| Formula | Case | Functional | Remark | Result |
|---|---|---|---|---|
| In-Ga-O in the amorphous phase (In:Ga at. ratio 1:2) | O atom (neighbours Ga at 1.84 Å (which has 4 O), Ga at 1.90 Å (4 O), In at 2.11 Å (5 O); 2.45 Å from the defect) at an O vacancy (charge +2; the missing O was bonded to 2 In and 2 Ga; nearest metals Ga at 2.3 Å, In at 2.4 Å, Ga at 2.4 Å, In at 2.4 Å and Ga at 3.3 Å) | r2SCAN | such values missed their lab check; a learned potential made the glass | quadrupole coupling C_Q of ¹⁷O 5.25 MHz; field-gradient asymmetry η 0.76 |
| amorphous In-Ga-Zn oxide (In:Ga:Zn = 3:2:1) | O atom (bonded to 3 In and 1 Zn at 2.04 to 2.23 Å), defect-free, quenched sample 6 | HSE06 on r2SCAN geometries | such values missed their lab check; a learned potential made the glass | quadrupole coupling C_Q of ¹⁷O -2.25 MHz |
| Ga2O3 in the amorphous phase | O atom (bonded to 3 Ga; 2.73 Å from the defect) at an O vacancy holding two H (charge 0; as two H on metals; the missing O was bonded to 3 Ga; nearest metals Ga at 1.7 Å, Ga at 2.1 Å, Ga at 2.9 Å, Ga at 3.2 Å and Ga at 3.5 Å) | r2SCAN | such values missed their lab check; a learned potential made the glass | quadrupole coupling C_Q of ¹⁷O 6.33 MHz; field-gradient asymmetry η 0.88 |
| In-Zn-O in the amorphous phase (In:Zn at. ratio 2:1) | O atom (bonded to 3 In at 2.07 to 2.21 Å), sample 6, generated by quenching, no defect introduced | r2SCAN | such values missed their lab check; a learned potential made the glass | quadrupole coupling C_Q of ¹⁷O 5.04 MHz; field-gradient asymmetry η 0.48 |
| Ga-Zn-O in the amorphous phase (Ga:Zn at. ratio 5:1) | O atom (bonded to 1 Ga and 2 Zn; to 2 Ga and 1 Zn without the defect; 3.86 Å from the defect) at an O vacancy (charge 0; the missing O was bonded to 2 Ga and 1 Zn; nearest metals Ga at 1.6 Å, Ga at 1.7 Å, Zn at 2.6 Å, Ga at 3.0 Å and Ga at 3.3 Å) | r2SCAN | such values missed their lab check; a learned potential made the glass | quadrupole coupling C_Q of ¹⁷O 4.31 MHz; field-gradient asymmetry η 0.85 |
| amorphous Ga-Zn oxide (Ga:Zn = 1:1) | O atom (bonded to 2 Ga and 1 Zn; 3.25 Å from the defect) at interstitial H (charge -1; as a hydroxyl; nearest metals Zn at 2.2 Å, Zn at 2.3 Å, Zn at 2.4 Å, Zn at 2.5 Å and Zn at 2.8 Å) | LAK on r2SCAN geometries | such values missed their lab check; a learned potential made the glass; metals trap two of the electrons; includes a lasting rearrangement of the glass | quadrupole coupling C_Q of ¹⁷O 5.50 MHz |
| amorphous In-Ga-Zn oxide (In:Ga:Zn = 1:4:1) | O atom (bonded to 1 In, 2 Ga and 1 Zn; 2.69 Å from the defect) at an O vacancy holding two H (charge 0; as two H on metals; the missing O was bonded to 3 Ga and 1 Zn; nearest metals Ga at 1.7 Å, Ga at 2.0 Å, Ga at 2.4 Å, Zn at 2.7 Å and Ga at 3.5 Å) | HSE06 on r2SCAN geometries | such values missed their lab check; a learned potential made the glass; the sign means little, as η is near 1 | quadrupole coupling C_Q of ¹⁷O 2.62 MHz |
| amorphous In-Ga-Zn oxide (In:Ga:Zn = 2:3:1) | O atom (bonded to 3 In and 1 Ga at 1.98 to 2.47 Å), defect-free, quenched sample 3 | r2SCAN | such values missed their lab check; a learned potential made the glass | quadrupole coupling C_Q of ¹⁷O 2.90 MHz; field-gradient asymmetry η 0.50 |
| amorphous Ga-Zn oxide (Ga:Zn = 1:5) | O atom (bonded to 2 Ga and 1 Zn at 1.88 to 1.92 Å), defect-free, quenched sample 4 | r2SCAN | such values missed their lab check; a learned potential made the glass | quadrupole coupling C_Q of ¹⁷O 4.74 MHz; field-gradient asymmetry η 0.70 |
| amorphous In-Ga-Zn oxide (In:Ga:Zn = 2:1:3) | O atom (bonded to 2 In and 2 Zn; 3.29 Å from the defect) at an O vacancy (charge +2; the missing O was bonded to 2 In and 2 Zn; nearest metals Zn at 1.8 Å, In at 2.6 Å, Zn at 2.6 Å, In at 2.7 Å and In at 3.4 Å) | LAK on r2SCAN geometries | such values missed their lab check; a learned potential made the glass; includes a lasting rearrangement of the glass | quadrupole coupling C_Q of ¹⁷O -1.92 MHz |
| In-Ga-O in the amorphous phase (In:Ga at. ratio 2:1) | O atom (bonded to 1 In and 2 Ga; to 2 In and 1 Ga without the defect; 2.70 Å from the defect) at interstitial H (charge -1; as a hydroxyl; nearest metals In at 2.6 Å, In at 2.6 Å, Ga at 2.8 Å, Ga at 2.9 Å and In at 2.9 Å) | HSE06 on r2SCAN geometries | such values missed their lab check; a learned potential made the glass; it may ionize in a larger cell; metals trap two of the electrons, and in HSE06 such forms are almost never as stable as charge +1; includes a lasting rearrangement of the glass | quadrupole coupling C_Q of ¹⁷O 6.88 MHz |
| Ga-Zn-O in the amorphous phase (Ga:Zn at. ratio 2:1) | O atom (bonded to 1 Ga and 3 Zn; 2.87 Å from the defect) at interstitial H (charge -1; as H on metal; nearest metals Ga at 1.6 Å, Zn at 1.8 Å, Ga at 2.9 Å, Ga at 3.2 Å and Zn at 3.2 Å) | r2SCAN | such values missed their lab check; a learned potential made the glass; usually not the lowest form at this charge | quadrupole coupling C_Q of ¹⁷O 3.40 MHz; field-gradient asymmetry η 0.36 |
| In-Zn-O in the amorphous phase (In:Zn at. ratio 1:3) | O atom (bonded to 2 In and 2 Zn; to 3 In and 1 Zn without the defect; 3.28 Å from the defect) at an O vacancy (charge 0; the missing O was bonded to 1 In and 3 Zn; nearest metals Zn at 1.6 Å, Zn at 1.8 Å, Zn at 1.8 Å, In at 2.6 Å and Zn at 3.1 Å) | HSE06 on r2SCAN geometries | such values missed their lab check; a learned potential made the glass; the sign means little, as η is near 1 | quadrupole coupling C_Q of ¹⁷O -2.83 MHz |
| In-Zn-O in the amorphous phase (In:Zn at. ratio 5:1) | O atom (bonded to 3 In and 1 Zn; 3.82 Å from the defect) at interstitial H (charge +1; as a hydroxyl; nearest metals Zn at 2.5 Å, In at 2.6 Å, In at 2.7 Å, In at 2.9 Å and In at 3.1 Å) | HSE06 on r2SCAN geometries | such values missed their lab check; a learned potential made the glass | quadrupole coupling C_Q of ¹⁷O -2.60 MHz |
| a-InGaZnO (In:Ga:Zn = 5:1:6) | O atom (bonded to 2 In, 1 Ga and 1 Zn; 2.84 Å from the defect) at an O vacancy with one H 3.2 Å away (charge -1; as H on metal; the missing O was bonded to 1 In, 1 Ga and 1 Zn; the metals nearest to the vacant site are In at 1.7 Å, In at 2.0 Å, In at 2.3 Å, Zn at 2.3 Å and Zn at 3.7 Å) | r2SCAN | such values missed their lab check; a learned potential made the glass; the structure isn't a minimum in HSE06; metals trap two of the electrons, and in HSE06 such forms are almost never as stable as charge +1 | quadrupole coupling C_Q of ¹⁷O 3.23 MHz; field-gradient asymmetry η 0.43 |
| amorphous In-Ga-Zn oxide (In:Ga:Zn = 1:3:6) | O atom (bonded to 3 Zn; 3.58 Å from the defect) at interstitial H (charge +1; as a hydroxyl; nearest metals Zn at 2.3 Å, Zn at 2.4 Å, Zn at 2.5 Å, Ga at 2.8 Å and Zn at 2.8 Å) | HSE06 on r2SCAN geometries | such values missed their lab check; a learned potential made the glass | quadrupole coupling C_Q of ¹⁷O 4.49 MHz |
| In-Ga-O in the amorphous phase (In:Ga at. ratio 1:1) | O atom (neighbours Ga at 1.86 Å (which has 4 O), In at 2.19 Å (5 O), In at 2.21 Å (6 O), In at 2.45 Å (6 O); 2.72 Å from the defect) at interstitial H (charge -1; as H on metal; nearest metals In at 1.8 Å, In at 2.1 Å, In at 3.1 Å, Ga at 3.3 Å and Ga at 3.3 Å) | LAK on r2SCAN geometries | such values missed their lab check; a learned potential made the glass; usually not the lowest form at this charge; includes a lasting rearrangement of the glass | quadrupole coupling C_Q of ¹⁷O -3.68 MHz; field-gradient asymmetry η 0.47 |
| amorphous In-Ga oxide (In:Ga = 1:5) | O atom (bonded to 3 Ga at 1.88 to 1.91 Å), defect-free, quenched sample 8 | HSE06 on r2SCAN geometries | such values missed their lab check; a learned potential made the glass | quadrupole coupling C_Q of ¹⁷O 5.95 MHz |
| In-Zn-O in the amorphous phase (In:Zn at. ratio 1:2) | O atom (bonded to 1 In and 3 Zn; 2.93 Å from the defect) at an O vacancy with one H 2.9 Å away (charge -1; as H on metal; the missing O was bonded to 1 In and 3 Zn; the metals nearest to the vacant site are Zn at 1.5 Å, Zn at 1.6 Å, Zn at 1.9 Å, In at 2.7 Å and In at 2.9 Å) | HSE06 on r2SCAN geometries | such values missed their lab check; a learned potential made the glass; metals trap two of the electrons, and in HSE06 such forms are almost never as stable as charge +1 | quadrupole coupling C_Q of ¹⁷O 1.33 MHz |
| a-InGaZnO (In:Ga:Zn = 3:1:1) | O atom (bonded to 1 In, 1 Ga and 1 Zn; 3.39 Å from the defect) at an O vacancy holding one H (charge +1; as H on metal; the missing O was bonded to 4 In; nearest metals In at 2.1 Å, In at 2.3 Å, In at 2.3 Å, In at 2.5 Å and In at 3.1 Å) | LAK on r2SCAN geometries | such values missed their lab check; a learned potential made the glass | quadrupole coupling C_Q of ¹⁷O 4.14 MHz |
| amorphous In-Ga oxide (In:Ga = 3:1) | O atom (bonded to 4 In; 3.44 Å from the defect) at an O vacancy holding one H (charge +1; as H on metal; the missing O was bonded to 3 In; nearest metals In at 2.2 Å, In at 2.5 Å, In at 2.6 Å, In at 2.8 Å and Ga at 3.0 Å) | HSE06 on r2SCAN geometries | such values missed their lab check; a learned potential made the glass | quadrupole coupling C_Q of ¹⁷O -1.54 MHz |
| amorphous InGaZnO4 generated with a cooling rate of 3 K/ps | O atom (bonded to 1 In, 1 Ga and 1 Zn at 1.85 to 2.10 Å), sample 6, generated by quenching, no defect introduced | HSE06 on r2SCAN geometries | such values missed their lab check; a learned potential made the glass | quadrupole coupling C_Q of ¹⁷O 5.27 MHz |